Calculated properties

[DFT (PBEsol)] hexagonal Mg3BN3 in P63/mmc, substitutional As on the N site (AsN) (5-fold site), 1 of 24 replaced: substitution energy E_sub = 3.09 eV